Calculated properties

Crystal & Space group & System & Functional & Result \\
\hline
monoclinic Pd₄CuIn & C2/m & - & DFT-LDA & density of states within about 0.2 eV of the Fermi level 0.430 states/eV per atom \\
tetragonal LaScAl₂ & P4/mmm & - & MGGAC & density of states within about 0.2 eV of the Fermi level 0.432 states/eV per atom; mean Fermi velocity 4.832 10⁵ m/s \\
tetragonal Hf₅CoZn₄ & P4/mmm & - & HSE06 hybrid DFT & density of states within about 0.2 eV of the Fermi level 0.311 states/eV per atom \\
orthorhombic CaRhBi & Pnma & (010)-oriented surface, 4.7 Å film & r2SCAN+SOC & density of states within about 0.2 eV of the Fermi level 0.619 states/eV per atom \\
cubic HfFeIrGa & F4̄3m & (110)-oriented surface, 6.5 Å film & r2SCAN meta-GGA & density of states within about 0.2 eV of the Fermi level 0.697 states/eV per atom; spin polarisation near the Fermi level -42.68 %; largest spin moment on one atom 2.663 μB \\
CoPdNi2 & P-6m2 & (11-20) surface, 7.7 Å film & BEEF-vdW & density of states within about 0.2 eV of the Fermi level 1.312 states/eV per atom; spin polarisation near the Fermi level -74.00 %; largest spin moment on one atom 1.954 μB \\
Heusler GdCu₂In & - & (110)-oriented surface, 9.3 Å film & r2SCAN meta-GGA & density of states within about 0.2 eV of the Fermi level 0.566 states/eV per atom; spin polarisation near the Fermi level -1.83 %; largest spin moment on one atom 6.895 μB \\
Fe3Ni4Ga & I4/mmm & (100) surface, 7.1 Å film & DFT (PBEsol) & density of states within about 0.2 eV of the Fermi level 0.907 states/eV per atom; spin polarisation near the Fermi level -51.94 %; largest spin moment on one atom 2.971 μB \\
rhombohedral Pd₂AuSn₄ & R3̄m & - & r2SCAN meta-GGA & density of states within about 0.2 eV of the Fermi level 0.329 states/eV per atom \\
orthorhombic La₂NiS & Cmcm & - & HSE06 hybrid DFT & density of states within about 0.2 eV of the Fermi level 0.540 states/eV per atom \\
tetragonal Ni₈Sb & I4/mmm & (101)-oriented surface, 12.9 Å film & vdW-DF-C09 & density of states within about 0.2 eV of the Fermi level 1.544 states/eV per atom; spin polarisation near the Fermi level -48.19 %; largest spin moment on one atom 0.402 μB \\
monoclinic RuRh₂Pt₆ & C2/m & (001)-oriented surface, 7.8 Å film & HSE06 hybrid DFT & density of states within about 0.2 eV of the Fermi level 0.856 states/eV per atom \\
monoclinic Y₂Hf₂N₃ & C2/m & (010)-oriented surface, 5.0 Å film & r2SCAN meta-GGA & density of states within about 0.2 eV of the Fermi level 0.623 states/eV per atom \\
orthorhombic NiO₂F & C222₁ & (110)-oriented surface, 4.0 Å film & r2SCAN+SOC & density of states within about 0.2 eV of the Fermi level 0.281 states/eV per atom; largest spin moment on one atom 1.358 μB; largest orbital moment on one atom, in size 0.070 μB \\
Y3Zn2Ga & P4/mmm & (110) surface, 5.0 Å film & WC & density of states within about 0.2 eV of the Fermi level 1.351 states/eV per atom \\
Mg2Ir2Al & Immm & (010) surface, 11.1 Å film & DFT (PBEsol) & density of states within about 0.2 eV of the Fermi level 0.471 states/eV per atom \\